Computed values

At the PBEsol level, Re substituting for Mg in wurtzite MgTe (1 in every 24 substituted) shows a substitution energy of 6.1 eV.
According to rVV10, As substituting for P in AuPSe4 (P-1) (1 in 6) has a substitution energy of 0.5 eV.